low-cristobalite SiO2(101) (single-silanol coverage: 4.9 nm⁻²), band of the Si-O stretch of OH bonded to Si (mixed with the motion of the slab's own bonds; 2 modes per cell) at the reacting site before the step O-SiH2I* + H2O → O-SiH2(OH)* + HI (earlier: SiH2I2 binds at O-H and loses I as HI), cell area 1.6 nm² by GGA-PBEsol (remark: not checked against measurements) -> IR intensity per cell with the field normal to the surface 63 km/mol